| compound | system | theory | remark | E_c − ε(2-/0) [eV] |
|---|---|---|---|---|
| oxygen interstitial in low-density a-InGaZnO4 with a density of 5.53 g cm⁻³ | site with a peroxide configuration at q = 0, O–Ga = 1.91 Å and O–Zn = 2.02 Å on one O, O–Zn = 1.90 Å and O–In = 2.20 Å on the other | HSE06 (relaxed in HSE06) | a learned potential made the glass; not checked against measurements, and a related check on crystals missed; the RPA puts such levels lower in energy; one site in one model | 1.25 |